Computed values

r2SCAN gives Na2MgSiO4 in Pc a NLO coefficient d_powder of 0.22 pm/V, a d_max for E(2ω) ∥ E(ω) of 0.43 pm/V and a Miller's rule coefficient Δ of 0.076 pm/V.

r2SCAN gives monoclinic In2Te2Se in Cc, no. 9 a NLO coefficient d_powder of 75.6 pm/V, a d_max for E(2ω) ∥ E(ω) of 145 pm/V and a Miller's rule coefficient Δ of 0.213 pm/V.

r2SCAN predicts that orthorhombic yttrium indium telluride (YInTe3) in Ama2, no. 40 has a NLO coefficient d_powder of 34.5 pm/V, a d_max for E(2ω) ∥ E(ω) of 61.4 pm/V and a Miller's rule coefficient Δ of 0.118 pm/V.

r2SCAN gives orthorhombic Ba5As2O2 in Ima2, no. 46 a NLO coefficient d_powder of 17.8 pm/V, a d_max for E(2ω) ∥ E(ω) of 32.8 pm/V and a Miller's rule coefficient Δ of 0.104 pm/V.

r2SCAN gives rhombohedral MoTeSe in R3m, no. 160 a NLO coefficient d_powder of 51.4 pm/V, a d_max for E(2ω) ∥ E(ω) of 112 pm/V and a Miller's rule coefficient Δ of 0.021 pm/V.

r2SCAN gives cubic Mg-Zr-Ir-Al compound MgZrIrAl in F-43m, no. 216 a NLO coefficient d_powder of 11.3 pm/V, a d_max for E(2ω) ∥ E(ω) of 15.4 pm/V, a n of 4.179 and a Miller's rule coefficient Δ of 0.003 pm/V.

r2SCAN predicts that rhombohedral bismuth indate in R3c, no. 161 has a NLO coefficient d_powder of 7.79 pm/V, a d_max for E(2ω) ∥ E(ω) of 10.1 pm/V and a Miller's rule coefficient Δ of 0.096 pm/V.

r2SCAN gives Y2Si3O3N4 in P-421m a NLO coefficient d_powder of 2.27 pm/V, a d_max for E(2ω) ∥ E(ω) of 3.10 pm/V and a Miller's rule coefficient Δ of 0.071 pm/V.

r2SCAN gives N2H9InP2O8 in Fdd2 a NLO coefficient d_powder of 0.53 pm/V, a d_max for E(2ω) ∥ E(ω) of 1.03 pm/V and a Miller's rule coefficient Δ of 0.121 pm/V.

r2SCAN predicts that hexagonal BaTiSi3O9 in P-6c2, no. 188 has a NLO coefficient d_powder of 0.69 pm/V, a d_max for E(2ω) ∥ E(ω) of 1.00 pm/V and a Miller's rule coefficient Δ of 0.071 pm/V.

r2SCAN gives HfTiS6 in Pm a NLO coefficient d_powder of 20.0 pm/V, a d_max for E(2ω) ∥ E(ω) of 32.0 pm/V and a Miller's rule coefficient Δ of 0.055 pm/V.

r2SCAN predicts that tetragonal Sr5OS4 in I4, no. 79 has a NLO coefficient d_powder of 0.71 pm/V, a d_max for E(2ω) ∥ E(ω) of 1.73 pm/V and a Miller's rule coefficient Δ of 0.022 pm/V.

r2SCAN gives Zn2GeSiAs4 in I-4 a NLO coefficient d_powder of 122 pm/V, a d_max for E(2ω) ∥ E(ω) of 167 pm/V and a Miller's rule coefficient Δ of 0.088 pm/V.

r2SCAN predicts that monoclinic In3SiF7 in Cm, no. 8 has a NLO coefficient d_powder of 8.17 pm/V, a d_max for E(2ω) ∥ E(ω) of 13.3 pm/V and a Miller's rule coefficient Δ of 0.350 pm/V.

r2SCAN predicts that orthorhombic barium strontium tin selenide (BaSrSnSe4) in Ama2, no. 40 has a NLO coefficient d_powder of 18.9 pm/V, a d_max for E(2ω) ∥ E(ω) of 28.5 pm/V and a Miller's rule coefficient Δ of 0.218 pm/V.

r2SCAN predicts that monoclinic Ga2AlAsSe3 in Cm, no. 8 has a NLO coefficient d_powder of 27.7 pm/V, a d_max for E(2ω) ∥ E(ω) of 42.6 pm/V and a Miller's rule coefficient Δ of 0.110 pm/V.

r2SCAN gives trigonal zinc sulfide in P3m1, no. 156 a NLO coefficient d_powder of 5.99 pm/V, a d_max for E(2ω) ∥ E(ω) of 11.5 pm/V and a Miller's rule coefficient Δ of 0.069 pm/V.

r2SCAN predicts that orthorhombic Sr2SiSe4 in Ama2, no. 40 has a NLO coefficient d_powder of 10.4 pm/V, a d_max for E(2ω) ∥ E(ω) of 15.6 pm/V and a Miller's rule coefficient Δ of 0.152 pm/V.

r2SCAN predicts that trigonal scandium tellurate in P321, no. 150 has a NLO coefficient d_powder of 0.28 pm/V, a d_max for E(2ω) ∥ E(ω) of 0.41 pm/V and a Miller's rule coefficient Δ of 0.010 pm/V.

r2SCAN predicts that tetragonal yttrium silver telluride (YAgTe2) in P-421m, no. 113 has a NLO coefficient d_powder of 0.74 pm/V, a d_max for E(2ω) ∥ E(ω) of 1.01 pm/V and a Miller's rule coefficient Δ of 0.001 pm/V.

r2SCAN gives tetragonal Cu2MgSiSe4 in I-42m, no. 121 a NLO coefficient d_powder of 13.8 pm/V, a d_max for E(2ω) ∥ E(ω) of 18.9 pm/V and a Miller's rule coefficient Δ of 0.058 pm/V.

r2SCAN gives rhombohedral bismuth scandium sulfide (BiScS3) in R3c, no. 161 a NLO coefficient d_powder of 3.35 pm/V, a d_max for E(2ω) ∥ E(ω) of 8.24 pm/V and a Miller's rule coefficient Δ of 0.006 pm/V.

r2SCAN gives ZrNiGe half-Heusler a NLO coefficient d_powder of 146 pm/V, a d_max for E(2ω) ∥ E(ω) of 200 pm/V, a n of 4.292 and a Miller's rule coefficient Δ of 0.028 pm/V.

r2SCAN predicts that tetragonal Li2PbGeS4 in I-42m, no. 121 has a NLO coefficient d_powder of 14.9 pm/V, a d_max for E(2ω) ∥ E(ω) of 20.4 pm/V and a Miller's rule coefficient Δ of 0.081 pm/V.

r2SCAN predicts that tetragonal barium hafnium titanium oxide (Ba2HfTiO6) in P4mm, no. 99 has a NLO coefficient d_powder of 4.67 pm/V, a d_max for E(2ω) ∥ E(ω) of 5.55 pm/V and a Miller's rule coefficient Δ of 0.087 pm/V.

r2SCAN gives half-Heusler lithium zinc phosphide a NLO coefficient d_powder of 41.5 pm/V, a d_max for E(2ω) ∥ E(ω) of 56.7 pm/V, a n of 2.961 and a Miller's rule coefficient Δ of 0.088 pm/V.

r2SCAN gives cubic BaLaMgNbO6 in F-43m, no. 216 a NLO coefficient d_powder of 5.02 pm/V, a d_max for E(2ω) ∥ E(ω) of 6.85 pm/V, a n of 2.16 and a Miller's rule coefficient Δ of 0.102 pm/V.

r2SCAN predicts that orthorhombic chromium trioxide in Ama2, no. 40 has a NLO coefficient d_powder of 6.06 pm/V, a d_max for E(2ω) ∥ E(ω) of 10.7 pm/V and a Miller's rule coefficient Δ of 0.216 pm/V.

r2SCAN gives Y3CuSiS7 in P63 a NLO coefficient d_powder of 2.67 pm/V, a d_max for E(2ω) ∥ E(ω) of 6.10 pm/V and a Miller's rule coefficient Δ of 0.013 pm/V.

r2SCAN gives monoclinic SrBiO2(NO3) in Cm, no. 8 a NLO coefficient d_powder of 2.98 pm/V, a d_max for E(2ω) ∥ E(ω) of 4.48 pm/V and a Miller's rule coefficient Δ of 0.207 pm/V.

r2SCAN gives tetragonal zinc thiogallate in P-42m, no. 111 a NLO coefficient d_powder of 11.2 pm/V, a d_max for E(2ω) ∥ E(ω) of 15.3 pm/V and a Miller's rule coefficient Δ of 0.119 pm/V.

r2SCAN predicts that hexagonal bismuth tellurochloride in P63mc, no. 186 has a NLO coefficient d_powder of 10.4 pm/V, a d_max for E(2ω) ∥ E(ω) of 23.7 pm/V and a Miller's rule coefficient Δ of 0.027 pm/V.